Computed values

compound	case	functional	remark	initial-state O 1s binding-energy shift (relative to its element's mean in the defect-free film) [eV]	initial-state O 1s binding-energy shift (relative to the same atom without the defect) [eV]
amorphous GaZnO_x (Ga/Zn = 2/1)	O atom (bonded to 1 Ga and 2 Zn; 3.91 Å from the defect) at interstitial H (charge +1; as a hydroxyl; nearest metals Ga at 2.3 Å, Ga at 2.6 Å, Ga at 2.7 Å, Ga at 3.1 Å and Ga at 3.3 Å)	DFT (r2SCAN)	not checked against measurements; a learned potential made the glass; includes a lasting rearrangement of the glass; without the cell's charged background, about 0.2 eV higher per unit of positive charge; with the core hole its sign may differ	-0.19	0.06
amorphous 3:1:1 indium-gallium-zinc oxide	O atom (bonded to 2 In and 1 Ga; 2.49 Å from the defect) at interstitial H (charge -1; as H on metal; nearest metals Zn at 1.6 Å, Ga at 1.8 Å, In at 3.1 Å, In at 3.3 Å and In at 3.3 Å)	DFT (r2SCAN)	not checked against measurements; a learned potential made the glass; usually not the lowest form at this charge; without the cell's charged background, about 0.2 eV higher per unit of positive charge; with the core hole its sign may differ	-0.23	-0.29
amorphous In-Zn oxide (In:Zn = 1:5)	O atom (bonded to 1 In and 3 Zn; 2.70 Å from the defect) at an O vacancy (charge +2; the missing O was bonded to 4 Zn; nearest metals Zn at 2.1 Å, Zn at 2.4 Å, Zn at 2.5 Å, Zn at 3.1 Å and Zn at 3.2 Å)	DFT (r2SCAN)	not checked against measurements; a learned potential made the glass; includes a lasting rearrangement of the glass; without the cell's charged background, about 0.2 eV higher per unit of positive charge; with the core hole its sign may differ	0.06	0.08
amorphous 3:2:1 indium-gallium-zinc oxide	O atom (bonded to 1 In and 2 Ga; 2.56 Å from the defect) at an O vacancy (charge +2; the missing O was bonded to 1 In, 1 Ga and 2 Zn; nearest metals In at 2.2 Å, Zn at 2.3 Å, Ga at 2.5 Å, Zn at 2.6 Å and In at 3.6 Å)	DFT (r2SCAN)	not checked against measurements; a learned potential made the glass; includes a lasting rearrangement of the glass; without the cell's charged background, about 0.2 eV higher per unit of positive charge; with the core hole its sign may differ	0.55	0.49
amorphous InZnO_x (In/Zn = 5/1)	O atom (bonded to 2 In and 1 Zn; 3.31 Å from the defect) at an O vacancy holding one H (charge -1; as H on metal; the missing O was bonded to 4 In; nearest metals In at 1.7 Å, In at 2.4 Å, In at 2.4 Å, In at 2.8 Å and Zn at 3.4 Å)	DFT (r2SCAN)	not checked against measurements; a learned potential made the glass; metals trap two of the electrons, and in HSE06 such forms are almost never as stable as charge +1; without the cell's charged background, about 0.2 eV higher per unit of positive charge; with the core hole its sign may differ	-0.21	-0.08
amorphous 1:1:4 indium-gallium-zinc oxide	O atom (bonded to 1 Ga and 2 Zn; to 1 Ga and 3 Zn without the defect; 2.63 Å from the defect) at interstitial H (charge -1; as a hydroxyl; nearest metals Ga at 2.4 Å, Ga at 2.6 Å, Ga at 2.6 Å, Zn at 2.7 Å and Zn at 2.8 Å)	DFT (r2SCAN)	not checked against measurements; a learned potential made the glass; it may ionize in a larger cell; metals trap two of the electrons, and in HSE06 such forms are almost never as stable as charge +1; includes a lasting rearrangement of the glass; without the cell's charged background, about 0.2 eV higher per unit of positive charge; with the core hole its sign may differ	-0.11	-0.08
amorphous In-Ga oxide (In:Ga = 1:2)	O atom (bonded to 3 Ga; 2.18 Å from the defect) at an O vacancy holding two H (charge +2; as one H on metal and a hydroxyl; the missing O was bonded to 3 Ga; nearest metals Ga at 1.8 Å, Ga at 2.3 Å, Ga at 2.7 Å, Ga at 3.0 Å and Ga at 3.0 Å)	DFT (r2SCAN)	not checked against measurements; a learned potential made the glass; without the cell's charged background, about 0.2 eV higher per unit of positive charge; with the core hole its sign may differ	0.68	0.22
amorphous 1:4:1 indium-gallium-zinc oxide	O atom (bonded to 1 In, 2 Ga and 1 Zn; 3.99 Å from the defect) at an O vacancy (charge 0; the missing O was bonded to 3 In and 1 Ga; nearest metals Ga at 1.6 Å, In at 1.8 Å, In at 2.6 Å, In at 2.7 Å and Ga at 3.2 Å)	DFT (r2SCAN)	not checked against measurements; a learned potential made the glass; with the core hole its sign may differ	0.72	0.03